[DFT (r2SCAN)] cubic InNiLi2 [F-43m]: mean atomic volume = 14.6 Å³ per atom
[DFT (r2SCAN)] half-Heusler NiMgSb [F-43m]: crystal density = 6.19 g/cm3, atomization energy per atom = 3.41 eV per atom, Fermi-level density of states = 0.48 per eV per atom
[DFT (r2SCAN)] cubic MgSr [Pm-3m]: ΔH_f = -0.05 eV per atom
[r2SCAN+D4] triclinic H7P3O5Cl2 [P1]: ΔH_f = -1.04 eV per atom